rev-vdW-DF2 gives Cl transfer from adsorbed SiCl3I to the Si/Ti-terminated C54-TiSi2(131) surface (unit cell with a < b < c) to give SiCl2I* and Cl* (remark: not checked against measurements; an adsorbate has partly split) a reaction energy (each species adsorbed separately) of -1.46 eV.

optB88-vdW//rev-vdW-DF2 predicts that SiCl2I(ads) → SiClI(ads) + Cl(ads) on Si-terminated Mo5Si3(110) (remark: not checked against measurements) has a reaction energy (each species adsorbed separately) of -0.91 eV.

r²SCAN+rVV10//rev-vdW-DF2 predicts that the reaction AlH(CH3)2* → Al(CH3)2* + H* on Al/Ni-terminated NiAl(110) precovered with 3.0 (EtCp) per nm² (1.64 nm² cell) (remark: this method puts whole depositions too far uphill) has a reaction energy (each species adsorbed separately) of 0.05 eV.

rev-vdW-DF2 predicts that CCC* dissociation into C2* and C* on the Al/Co-terminated CoAl(110) surface (remark: not checked against measurements; the program warned about an electronic state) has a reaction energy (each species adsorbed separately) of -0.07 eV.